| Formula | Symmetry | Theory | Average DOS within approximately ±0.2 eV of the Fermi level [states/eV per atom] |
|---|---|---|---|
| Mg₃Co₂Cu | Cmmm | r2SCAN+rVV10 | 0.418 |